Simulation summary

Pt$_{6}$MnW (space group P4/mmm, no. 123) was studied in r2SCAN, where its W-site V$_{zz}$ equals 2.74 ×10²¹ V/m², its EFG asymmetry parameter η at the W site equals 0.05, its Mn-site V$_{zz}$ equals 1.33 ×10²¹ V/m², its EFG asymmetry parameter η at the Mn site equals 0.04, its magnitude of C$_{Q}$(Mn) equals 10.6 MHz and its highest Mn NQR frequency equals 3.17 MHz. Within r2SCAN, RbKRuF6 (space group P312) is found to have a Rb-site V$_{zz}$ of 0.74 ×10²¹ V/m², an EFG asymmetry parameter η at the Rb site of 0.22, a magnitude of C$_{Q}$(Rb) of 2.39 MHz, a highest Rb NQR frequency of 1.20 MHz, a K-site V$_{zz}$ of 2.50 ×10²¹ V/m² and an EFG asymmetry parameter η at the K site of 0.01. Rb2KZnCl5 (space group I4/mcm) was studied in r2SCAN+rVV10, where its Rb-site V$_{zz}$ equals -4.41 ×10²¹ V/m², its EFG asymmetry parameter η at the Rb site equals 0.14, its magnitude of C$_{Q}$(Rb) equals 14.2 MHz, its highest Rb NQR frequency equals 7.14 MHz, its K-site V$_{zz}$ equals -0.63 ×10²¹ V/m² and its EFG asymmetry parameter η at the K site equals 0.00. Within r2SCAN, IrRhCo$_{2}$Ti$_{2}$Si$_{2}$ (space group P$\bar{4}$m2, no. 115) is found to have a Ti-site V$_{zz}$ of 0.84 ×10²¹ V/m², an EFG asymmetry parameter η at the Ti site of 0.96, a magnitude of C$_{Q}$(Ti) of 5.04 MHz, a highest Ti NQR frequency of 0.974 MHz, a Rh-site V$_{zz}$ of 0.09 ×10²¹ V/m² and an EFG asymmetry parameter η at the Rh site of 0.00.